Within HSE06+D3(BJ), Hf2PS2 [#166] is found to have a lowest optical phonon at the zone centre (negative if imaginary) of 83.51 cm⁻¹.
CdSb2 [#98] was studied in HSE12s, where its volume equals 32.0 Å³/atom.
Al3PSb2 [#156] (cell parameters taken from Ga3PSb2) was studied in r2SCAN, where its lowest optical phonon at the zone centre (negative if imaginary) equals 35.88 cm⁻¹.
Within r2SCAN+D3(BJ), Cs2AuBi [#63] (remark: doubtful) is found to have a mean electronic relative permittivity of 7.200 and a long-wavelength refractive index (mean over directions) of 2.683.
AlGa3Sb2Bi2 [#42] was studied in HSE06, where its density of states within about 0.4 eV of the Fermi level equals 0.029 states/eV per atom, its highest zone-centre vibration of the computed cell equals 300.3 cm⁻¹ and its energy of mixing from Ga2SbBi and Al2SbBi in the P-4m2 structure equals 3.015 meV/atom.
Within SOGGA, La3CuGa2 [#123] is found to have a density of states within about 0.4 eV of the Fermi level of 0.831 states/eV per atom.
Within SevenNet-0 (machine-learned potential), Lu2IrNi3 [R-3m] is found to have a volume of 15.4 Å³/atom.
Cd3Zn2STe4 [#160] was studied in Stillinger-Weber (force field), where its bulk modulus equals 50 GPa.
Within LC-ωPBE, AgHg2InTeSe3 [Cm] is found to have an energy of mixing from AgHg2InSe4 and AgHg2InTe4 in the I-42m structure of 7.390 meV/atom.
Within mBEEF, KAlTe2 [#15] is found to have a volume of 38.6 Å³/atom.
AuCu2SiS4 [#121] was studied in PET-MAD-S 1.6 (machine-learned potential), where its volume equals 18.5 Å³/atom.
Within PBEsol, FeO2 [#136] (remark: not the ground state; doubtful) is found to have a density of 5.735 g/cm³, a mean distance to the nearest neighbour of 1.830 Å, a lattice constant a of 4.242 Å, a lattice constant c of 2.827 Å and a mean distance from the O site to its first shell of neighbours of 1.830 Å.
Within HSE06+D3, Bi2STeCl2 [#156] (+2% strain applied along the [0001] axis) is found to have a lowest optical phonon at the zone centre (negative if imaginary) of 13.03 cm⁻¹.
Ca2Rh3Ni2B4 [Fmmm] was studied in PBEsol, where its phonon-limited resistivity at 300 K equals 21.8 μΩ cm.
Within r2SCAN, Sn5CdSe6 [#12] is found to have a volume of 26.7 Å³/atom.
SrS2O6 [#146] was studied in DD-r2SCANH, where its calculated band gap equals 9.84 eV.